First-principles data

Task: estimate the optB88-vdW result for NiCuAg (space group Imma) (at 4.5 GPa).
Answer: N(E) within ~0.2 eV of EF 0.688 states/eV per atom

Task: estimate the r2SCAN result for V6C3N (space group R3).
Answer: N(E) within ~0.2 eV of EF 0.634 states/eV per atom

Task: estimate the BEEF-vdW result for Sr4PdCuZn2 (space group P-6m2) (on the lattice of Ba4PdCuZn2).
Answer: N(E) within ~0.2 eV of EF 0.749 states/eV per atom

Task: estimate the r2SCAN result for HfRh5 (space group Cmmm) (+1% biaxial strain in the (001) plane, other dimensions held).
Answer: N(E) within ~0.2 eV of EF 1.118 states/eV per atom, total energy per atom referenced to zero strain 5.014 meV atom⁻¹ and ⟨σ∥⟩ (tension positive) 5.259 GPa

Task: estimate the r²SCAN+rVV10 result for Sn2ZrS3Te3 (space group P3m1).
Answer: N(E) within ~0.2 eV of EF 0.201 states/eV per atom

Task: estimate the PBEsol result for TiVMo2O6 (space group R3) (remark: doubtful).
Answer: N(E) within ~0.2 eV of EF 0.516 states/eV per atom, near-EF spin polarization -41.19 % and maximum site-projected spin moment 1.032 Bohr magnetons

Task: estimate the PBEsol result for Eu2MgZnAl6 (space group C222) (-1.5% biaxial strain in the (100) plane).
Answer: N(E) within ~0.2 eV of EF 0.910 states/eV per atom, near-EF spin polarization 70.53 %, maximum site-projected spin moment 6.773 Bohr magnetons, total energy per atom referenced to zero strain 4.206 meV atom⁻¹ and ⟨σ∥⟩ (tension positive) -2.166 GPa

Task: estimate the r2SCAN result for LuPt5As (space group P4/mmm).
Answer: N(E) within ~0.2 eV of EF 0.248 states/eV per atom, modulus of rigidity (Hill average) 67.63 GPa, Young's modulus (Voigt–Reuss–Hill average) 182.4 GPa, second-order elastic constant C11 275.9 GPa, second-order elastic constant C12 181.1 GPa and second-order elastic constant C13 148.7 GPa

Q: What does HSEsol give for Al5PtNi2 (space group I4/mmm)?
A: The N(E) within ~0.2 eV of EF is 0.177 states/eV per atom.

Task: estimate the HSE06 result for In2BSbAs2 (space group Imm2).
Answer: N(E) within ~0.2 eV of EF 0.046 states/eV per atom

Task: estimate the r²SCAN+rVV10 result for TiNi5 (space group Cmmm).
Answer: N(E) within ~0.2 eV of EF 1.018 states/eV per atom

Q: What does OFR2 give for Nb6MnMg (space group Pm-3) (-0.8% uniaxial strain along [111]) (remark: doubtful)?
A: The N(E) within ~0.2 eV of EF is 0.741 states/eV per atom.

Q: What does LDA give for TaTi2C2 (space group P6_3/mmc)?
A: The N(E) within ~0.2 eV of EF is 0.633 states/eV per atom.

Task: estimate the PBEsol+SOC result for EuPdRuGe2 (space group I-4m2) (remark: doubtful: the average over energy may be far from the value at the Fermi level itself, and can even change the other way).
Answer: N(E) within ~0.2 eV of EF 1.169 states/eV per atom

Task: estimate the HSE06 result for La2Au2Cu (space group C2/m).
Answer: N(E) within ~0.2 eV of EF 0.603 states/eV per atom

Task: estimate the HSE06 result for InTe2 (space group C2/m).
Answer: N(E) within ~0.2 eV of EF 0.234 states/eV per atom